Crystal  Space group  Theory  net spin moment [μB per atom]
tetragonal ZnRh2Ni  #123  r²SCAN  0.00
TaV4Al3  Pmmm  r²SCAN  0.00
monoclinic AlNaF5  #15  r²SCAN  0.14
tetragonal NaGdRe4O16·4H2O  #118  r²SCAN  0.21
Zr6Co5Ru  Cmmm  r²SCAN  0.43
Ba3CuSb2O9  C2/m  r²SCAN+U  0.00
monoclinic PdTaTi3  #12  r²SCAN  0.00
tetragonal NiCu3S4  #121  r²SCAN  0.20
C16H7CuN9  P-1  r²SCAN+rVV10  0.03
trigonal CoCu2Rb3Cl9  #164  r²SCAN+U  0.07
YScI4  P2/m  r²SCAN+rVV10  0.00
monoclinic Li2FeVP2O8  #11  r²SCAN+U  0.00
monoclinic SnFe2CsCl8  #12  r²SCAN+U+rVV10  0.75
rhombohedral AlNa6F12  #148  r²SCAN  0.16
orthorhombic PtNiCuS4  #74  r²SCAN  0.14
cubic IrMnBa2O6  #225  r²SCAN+U  0.20